When ordered WS1.25Te0.75 (Pm, #6) (at p = 4 GPa) is calculated with LDA, the direction-averaged hole mass m_h (harmonic mean) is 1.135 m_e.
We ran PBEsol on Cu2CdSnO4 (C2/m, #12) (-1% (001) biaxial strain) (remark: doubtful: the gap is so narrow that the bands may be inverted) and found that its direction-averaged hole mass m_h (harmonic mean) is 2.692 m_e.
When tungsten triselenide (WSe3) (P2_1/c, #14) is calculated with PBEsol (remark: doubtful: the gap is so narrow that the bands may be inverted), the direction-averaged hole mass m_h (harmonic mean) is 0.587 m_e.
When ordered Sc0.75In0.25N (C2/m, #12) (-3% (001) biaxial strain) is calculated with LDA, the direction-averaged hole mass m_h (harmonic mean) is 0.599 m_e.
Experimentally, unstrained GaP (F-43m) has a hole mass of 0.5 m_e (298 K). When gallium monophosphide (GaP) ((001) biaxial strain, ε_∥ = +2.4%, ε_⊥ = 0) is calculated with PBE, the direction-averaged hole mass m_h (harmonic mean) is 0.167 m_e, the strain energy is 11.93 meV atom⁻¹ and the average in-plane normal stress (+ tensile, − compressive) is 3.809 GPa.
We ran PBEsol on Ba4GaTaO8 (C2/m, #12) and found that its direction-averaged hole mass m_h (harmonic mean) is 2.945 m_e.
When TiGeC2 (P6_3mc, #186) is calculated with PBEsol (remark: doubtful), the direction-averaged hole mass m_h (harmonic mean) is 1.047 m_e.
When Ga2AlN3 (P3m1) (at 9 GPa) is calculated with PW91, the direction-averaged hole mass m_h (harmonic mean) is 0.645 m_e.
We ran PBEsol+SOC on antifluorite Na2Se (Fm-3m) (+2% biaxial strain in the (110) plane, other dimensions held) and found that its direction-averaged hole mass m_h (harmonic mean) is 0.731 m_e.
We ran SCAN on ordered In1.5Ga0.5O3 (R3, #146) (remark: doubtful) and found that its direction-averaged hole mass m_h (harmonic mean) is 1.672 m_e.
When ordered Sc0.5Al0.5N (P3m1, #156) is calculated with PBE, the direction-averaged hole mass m_h (harmonic mean) is 4.746 m_e.
We ran optB88-vdW on Al5InSb6 (P31m, #157) and found that its direction-averaged hole mass m_h (harmonic mean) is 0.190 m_e.
When WSeTe (P6_3mc, #186) (+2% strain applied along the [11-20] axis) is calculated with LDA, the direction-averaged hole mass m_h (harmonic mean) is 0.901 m_e.
When ordered InTe0.5Se0.5 (R3m, #160) is calculated with r²SCAN+D3(BJ), the direction-averaged hole mass m_h (harmonic mean) is 0.168 m_e.
We ran r2SCAN on an atomically thin sheet of ScTeCl (uniaxial strain of +2% parallel to the shortest primitive vector, no Poisson relaxation) and found that its direction-averaged hole mass m_h (harmonic mean) is 1.694 m_e, its strain energy is 0.605 meV atom⁻¹ and its 2D uniaxial stress σ (positive in tension) is 0.311 N/m.
We ran rev-vdW-DF2 on Ge4SSe3 (Pm) (remark: doubtful) and found that its direction-averaged hole mass m_h (harmonic mean) is 0.481 m_e.
We ran r²SCAN+D3(BJ) on BiSb3S6 (R3m, #160) and found that its direction-averaged hole mass m_h (harmonic mean) is 0.300 m_e.
We ran r2SCAN on KLaHfTiO6 (F-43m, #216) (at p = 8 GPa) (remark: doubtful) and found that its direction-averaged hole mass m_h (harmonic mean) is 1.277 m_e.
When beta-lithium orthoarsenate (+1.5% (001) biaxial strain) is calculated with PBE (remark: doubtful), the direction-averaged hole mass m_h (harmonic mean) is 3.008 m_e.
When InAlO3 (Imma, #74) is calculated with PBEsol, the direction-averaged hole mass m_h (harmonic mean) is 1.579 m_e.
When zinc-blende SiGe (F-43m) (+0.75% biaxial strain in the (001) plane) is calculated with WC, the direction-averaged hole mass m_h (harmonic mean) is 0.115 m_e.
When a sheet of W2Se3Te (+2.25% uniaxial strain in its plane, at right angles to a shortest lattice vector, other dimensions held) is calculated with PBE (remark: doubtful: the k-points may have missed a band edge, or a crossing of bands), the direction-averaged hole mass m_h (harmonic mean) is 0.439 m_e.
We ran PBEsol on ordered Mg0.2Zn0.8S (R3m, #160) (-3% (0001) biaxial strain) and found that its direction-averaged hole mass m_h (harmonic mean) is 0.474 m_e, its strain energy is 17.44 meV atom⁻¹ and its average in-plane normal stress (+ tensile, − compressive) is -4.676 GPa.
We ran PBE on ordered PbTi0.5Hf0.5O3 (P4/mmm, #123) (remark: doubtful) and found that its direction-averaged hole mass m_h (harmonic mean) is 0.463 m_e.